Calculated properties

HISS run on Fe3Pt4In [Pmmm] finished: D(E) averaged from about 0.2 eV below to about 0.2 eV above E_F = 0.278 states/eV per atom, DOS spin polarization near E_F = -27.36 %, highest spin moment of any atom = 3.497 Bohr magnetons
PBEsol run on Be2ZnCd2SSe4 [P1], Cm order with 42% unlike pairs finished: atomic volume = 21 Å³ per atom
PBEsol run on Cu2MgCl4 [Aem2], at 1.5 GPa finished: effective mass of electrons = 0.34 m_0
LDA run on rock-salt GeS [Fm-3m], at 2 GPa finished: shear modulus (VRH average) = 60.32 GPa, Young's modulus (Voigt–Reuss–Hill average) = 146.5 GPa, C11 = 237.4 GPa, C44 = 38.24 GPa
rev-vdW-DF2 run on WTiSe3Te [P-3m1] finished: D(E) averaged from about 0.4 eV below to about 0.4 eV above E_F = 0.328 states/eV per atom
HSE06 run on La6C2BiSb [Fm-3m] finished: D(E) averaged from about 0.2 eV below to about 0.2 eV above E_F = 0.595 states/eV per atom, shear modulus (VRH average) = 43.39 GPa, Young's modulus (Voigt–Reuss–Hill average) = 107.0 GPa, C11 = 141.0 GPa, C12 = 29.46 GPa, C44 = 36.66 GPa
PBEsol run on In3Y4BN8 [P3m1], at 2.5 GPa finished: atomic volume = 15 Å³ per atom
r²SCAN+D3(BJ) run on AgCu3Zn4 [P4/mmm], -0.75% uniaxial strain along [001] finished: atomic volume = 13 Å³ per atom
PET-OMAD-S (machine-learned potential) run on ScAuPb5 [P4/mmm] finished: E_form = 0.0 eV atom⁻¹
MACE-MPA-0 (machine-learned potential) run on YLuN2 [P-3m1] finished: atomic volume = 14 Å³ per atom
MACE-MPA-0+D3(BJ) (machine-learned potential) run on C4H5NO4Se [P-1] finished: shear modulus (VRH average) = 6.23 GPa, Young's modulus (Voigt–Reuss–Hill average) = 16.44 GPa, ν (Hill average) = 0.320
PBE0 run on A-Gd2O3, +1.6% biaxial strain in the (11-20) plane finished: highest spin moment of any atom = 6.844 Bohr magnetons
r2SCAN run on Ti6ZnSn [P4/mmm] finished: atomic volume = 17 Å³ per atom
r²SCAN+SOC run on CoNi [R-3m] (remark: doubtful: it includes the strain energy of another functional's geometry) finished: relative total energy (P4/mmm phase taken as zero) = 24.03 meV/atom
PBEsol run on CoNi2 [C2/m], -1% uniaxial strain along [010] finished: lattice constant a = 7.746 angstrom, lattice constant b = 3.424 angstrom, unit-cell parameter c = 4.912 angstrom, crystal density = 9.445 g/cm³, mean nearest-neighbour (NN) spacing = 2.423 angstrom, minimum first-shell distance around Ni = 2.420 angstrom
r2SCAN run on AgInS2 [P3m1], on the lattice of AgInSe2 (remark: doubtful: the average over energy may be far from the value at the Fermi level itself, and can even change the other way) finished: D(E) averaged from about 0.2 eV below to about 0.2 eV above E_F = 0.186 states/eV per atom
PBEsol run on BaBiCuS3 [Cmcm] finished: atomic volume = 23 Å³ per atom
PET-MAD-S 1.6 (machine-learned potential) run on Na2PbSiSe4 [I-42m] (remark: doubtful: the cell is unstable against strain in DFT) finished: C11 = 39.74 GPa, C12 = 29.29 GPa, C13 = 23.72 GPa, C33 = 26.69 GPa, C44 = 5.66 GPa
HSE06 run on thortveitite (Sc2Si2O7) [C2/m] finished: computed minimum direct band gap = 6.640 eV
PBEsol run on PbSi7C2 [Cm] finished: atomic volume = 17 Å³ per atom
PBEsol run on Hf2V3Cu [R-3m] finished: atomic volume = 16 Å³ per atom
LDA run on C2H6Cl5TaS [Cmc21] finished: computed electronic band gap = 2.3 eV
PBEsol run on FeCo2Ge [P4/mmm] finished: uniaxial magnetocrystalline anisotropy constant K_u (positive for easy axis) = -0.706 MJ/m³, orbital contribution to the magnetic moment of the most magnetic element = 0.068 Bohr magnetons, ν (Hill average) = 0.338, isotropic aggregate V_P = 5.851 km/s, speed of sound (shear waves, polycrystal) = 2.892 km/s, Debye temperature from elastic constants = 430.6 K
r²SCAN+rVV10+SOC run on SrAl6Zn4 [P-6m2] (remark: doubtful) finished: D(E) averaged from about 0.4 eV below to about 0.4 eV above E_F = 0.336 states/eV per atom